Computed values

When the etch step (*N)2Si(OH)2 + H2O(g) → (*N)Si(OH)3 + *NH (H2O breaking the Si-N back bond; once the site has reacted with 1 H2O; the site also has a dative bond to *NH2) on β-Si3N4(0001) with 6.0 × 10¹⁴ OH/cm² and 6.0 × 10¹⁴ NH/cm² (in-plane cell area of 1.50 nm²) is calculated with r2SCAN+rVV10 (remark: this method missed its lab check on barriers; a higher saddle may lie on the way; includes the relief of any strain from the step before; other bonds change too; the surface is metastable, as it has a lower form), the Ea (reverse) is 2.18 eV.